DFT results

| formula | system | method | remark | angle of the motion from a ⟨111⟩ direction (for the defect's P with the longer distance to its nearest P) [degrees] |
|---|---|---|---|---|
| zincblende indium phosphide | P$_\text{In}$–P$_\text{In}$ pair, charge +2, Cs symmetry, local vibrational mode: the highest of 12 found about its light atoms, shared by the defect's P and P | r2SCAN | the defect has a further local mode, which wasn't calculated; further local modes may be missing; may depend on the cell's size and k-points | 3 |